DFT results

- surface reaction Si3H8(ad) → SiH3SiHSiH3(ad) + H(ad) on the Si termination of tetragonal WSi2(112) in the presence of preadsorbed Si (9.6 atoms per nm²), 1.24 nm² cell: rev-vdW-DF2 length of the breaking Si-H bond in the transition state 1.66 Å, absolute value of the transition-state imaginary frequency, frozen slab 118 1/cm, Bader charge on the adsorbate in the transition state (net) -0.21 e, ZPE(TS) − ZPE(reactant state) -0.06 eV
- dissociation of adsorbed Si2H6 into adsorbed SiH3SiH2 and H on I-precovered Mo(110) (6.2 I atoms per nm²), 1.12 nm² cell: rev-vdW-DF2 (remark: the saddle is mainly another motion than the bond's breaking; a reactant or product has no intact minimum) length of the breaking Si-H bond in the transition state 1.56 Å, absolute value of the transition-state imaginary frequency, frozen slab 39 1/cm, Bader charge on the adsorbate in the transition state (net) -0.10 e, ZPE(TS) − ZPE(reactant state) -0.01 eV
- dissociation of adsorbed SiHCl3 into adsorbed SiCl3 and H on Co/Si-terminated CoSi(100) at a preadsorbed Si coverage of 13.7 nm⁻², 1.17 nm² cell: rev-vdW-DF2 length of the breaking Si-H bond in the transition state 1.78 Å, absolute value of the transition-state imaginary frequency, frozen slab 356 1/cm, Bader charge on the adsorbate in the transition state (net) -0.55 e, ZPE(TS) − ZPE(reactant state) -0.13 eV
- the reaction Si3H8* → SiH3SiHSiH3* + H* on Ru/Si-terminated CsCl-type RuSi(110) precovered with 7.2 Cl per nm², 0.97 nm² cell: rev-vdW-DF2 (remark: the barrier may be too high, as the path starts above the reactants' lowest state; the surface itself rearranges) length of the breaking Si-H bond in the transition state 2.53 Å, absolute value of the transition-state imaginary frequency, frozen slab 426 1/cm, Bader charge on the adsorbate in the transition state (net) 0.46 e, ZPE(TS) − ZPE(reactant state) 0.00 eV